Formula & System & Functional & Remark & Atoms-in-molecules (AIM) Bader charge of In [e] & net Bader charge of all ligands [e] & Outward movement of the In atom [angstrom] & Shortest In-surface bond distance, d_min [angstrom] & Number of bonds still linking the In atom to the surface \\
\hline
fluorine-terminated bixbyite-type In2O3(111) with a F surface density of 3.4 nm⁻² & top In atom (originally bonded to 3 O and 3 F) carrying 3 OiPr (the surface has 3 F fewer), simulation cell with a 1.78 nm² cross-section parallel to the surface & r²SCAN+rVV10 & a state may be metastable & 1.96 & -1.92 & 0.17 & 2.13 & 3 \\